Calculated properties

| crystal | case | theory | remark | result |
|---|---|---|---|---|
| α-cristobalite SiO2(101) with 4.9 single silanols per nm² | reaction O-SiMe2(NMe2)* + N2O → O-SiMe(NMe2)(OMe)* + N2 (oxidant's insertion; following O-H* + SiMe2(NMe2)2 → O-SiMe2(NMe2)* + HNMe2; the grafted Si is bonded to one O of the surface), 1.63 nm² cell | ωB97M-V//r²SCAN+rVV10 with a CCSD(T) cluster correction | not checked against measurements | activation barrier (from the adsorbed state) 2.76 eV; transition-state energy (relative to the separated reactants) 2.47 eV; reverse barrier (from the adsorbed products) 6.19 eV; overall barrier (largest rise from any state to a later one, desorption included) 2.76 eV |
| otherwise Cl-covered Si(001)-2×1 | reaction B2H6(g) → BH3* + BH3(g) (dissociative adsorption) at the two atoms of one dimer (bare Si and bare Si), 2.36 nm² cell | HSE06-D3(BJ)//r²SCAN+rVV10 with a CCSD(T) cluster correction | r2SCAN+rVV10 missed its lab check on barriers; the saddle covers only part of the step | activation barrier (from the adsorbed state) 0.39 eV; transition-state energy (relative to the separated reactants) -0.01 eV; overall barrier (largest rise from any state to a later one, desorption included) 0.39 eV |